crystal & space group & system & theory & remark & E_surf [J/m²] & experiment \\
\hline
monoclinic EuTiO3Cl & C2/m, No. 12 & (100) facet, 9.3 Å film & SevenNet-l3i5 (machine-learned potential) & - & 0.79 & - \\
CdSnGe2O6 & C2/c & (001) surface, 7.9 Å film & r2SCAN & doubtful: it includes the strain energy of another functional's geometry & 0.91 & - \\
Ru4Ir & R-3m & (10-11) surface, 9.2 Å film & WC & doubtful: it includes the strain energy of another functional's geometry & 3.35 & - \\
hexagonal KCuTe & P-6m2, No. 187 & (11-20) facet, 15.4 Å film & HSE06 & - & 0.33 & - \\
hexagonal TaNiGa & P-62m, No. 189 & (10-10) facet, 5.4 Å film & HSE06 & doubtful: it includes the strain energy of another functional's geometry & 2.86 & - \\
orthorhombic Sc2S2Se & Immm, No. 71 & (100) facet, 14.9 Å film & PBEsol & - & 1.04 & - \\
orthorhombic In3Ga2PSb4 & Imm2, No. 44 & (100) facet, 6.6 Å film & r2SCAN & - & 0.50 & - \\
orthorhombic La2CoPtGe4 & Amm2, No. 38 & (110) facet, 4.6 Å film & PBEsol & - & 1.33 & - \\
alpha-TeVO4 & P21/c, No. 14 & (001) facet, 12.1 Å film & r2SCAN & - & 0.51 & - \\
tetragonal V8Mo & I4/mmm, No. 139 & (101) facet, 8.5 Å film & r2SCAN & - & 2.81 & - \\
tetragonal PtCu4 & I4/mmm, No. 139 & (110) facet, 7.7 Å film & HSE06 & doubtful: it includes the strain energy of another functional's geometry & 1.56 & - \\
LiBeN & P21/c & (001) surface, 4.7 Å film & PBEsol+D3(BJ) & doubtful: it includes the strain energy of another functional's geometry & 3.06 & - \\
orthorhombic Zr5FePt2 & Pbam, No. 55 & (100) facet, 10.7 Å film & r²SCAN+rVV10 & - & 1.77 & - \\
Al2O3 & P21/c & (001) surface, 7.5 Å film & BLYP & doubtful: it includes the strain energy of another functional's geometry & 1.31 & Al2O3 (phase not stated): mean surface energy 0.905 J/m² (polycrystal) \\
tetragonal MgY2Ga2 & P4/mbm, No. 127 & (100) facet, 7.3 Å film & HISS+SOC & doubtful: it includes the strain energy of another functional's geometry & 1.47 & - \\
monoclinic Ga5P3As2 & Cm, No. 8 & (010) facet, 3.9 Å film & MACE-MPA-0 (machine-learned potential) & - & 0.60 & - \\
tetragonal Hf4AlP & I422, No. 97 & (100) facet, 16.3 Å film & MACE-MPA-0 (machine-learned potential) & - & 2.04 & - \\
hcp cobalt & P63/mmc, No. 194 & (0001) facet, 6.0 Å film & PBEsol & - & 2.57 & Co (β (HCP), P63/mmc): mean surface energy 2.1 J/m² \\
hexagonal WNi3 & P63/mmc, No. 194 & (0001) facet, 8.4 Å film & TM & doubtful: it includes the strain energy of another functional's geometry & 2.82 & - \\
tetragonal SrIr2Si2 & P4/nmm, No. 129 & (100) facet, 6.2 Å film & SCAN+rVV10 & doubtful: it includes the strain energy of another functional's geometry & 1.66 & - \\
monoclinic Pd5Au2Zn2 & C2/m, No. 12 & (100) facet, 11.2 Å film & HSE06 & doubtful: it includes the strain energy of another functional's geometry & 1.33 & - \\
orthorhombic LaO3 & Cmcm, No. 63 & (001) facet, 6.2 Å film & PET-MAD-S 1.6 (machine-learned potential) & - & 0.79 & - \\
YScAuAg & F-43m & (110) surface, 4.9 Å film & PBEsol & - & 1.10 & - \\
monoclinic Sc2Ni2Si & C2/c, No. 15 & (010) facet, 10.0 Å film & PBEsol & - & 1.85 & - \\
Nb2Al3 & C2/m & (100) surface, 3.5 Å film & PBEsol & - & 2.06 & - \\
hexagonal La6RhSn2 & P-62m, No. 189 & (10-10) facet, 14.7 Å film & BLYP & doubtful: it includes the strain energy of another functional's geometry & 0.58 & - \\
Ta8Nb3 & C2/m & (110) surface, 13.3 Å film & r2SCAN & - & 2.69 & - \\
tetragonal Ta2TiO6 & P42/mnm, No. 136 & (001) facet, 17.8 Å film & HSE06 & doubtful: it includes the strain energy of another functional's geometry & 1.39 & - \\
tetragonal Zr4CoGa & P4/mcc, No. 124 & (101) facet, 4.1 Å film & vdW-DF3-opt1 & doubtful: it includes the strain energy of another functional's geometry & 1.88 & - \\
Pd2Au2Ag3 & C2/m & (110) surface, 3.7 Å film & PBEsol & - & 1.58 & - \\
tetragonal ScCuOS & P4/nmm, No. 129 & (101) facet, 13.2 Å film & LDA & doubtful: the cells may differ in a second way, such as a distortion that only some of them made, so their differences needn't come from the stated change & 0.74 & - \\
tetragonal CoAgAl2 & I-4m2, No. 119 & (100) facet, 5.5 Å film & EAM (force field) & - & 1.20 & - \\